Calculated properties

monoclinic HfO2 [P21/c], Te on O's site, charge -1, spin 1/2, on the O site with 3 Hf at a mean 2.08 Å, about C1 symmetry, nucleus: Hf with 7 O at 2.04 to 2.28 Å, 3.03 Å from the atom with the most spin
functional: r²SCAN on HSE06 geometries
net spin on the atom (in its Voronoi cell): 0.171 electrons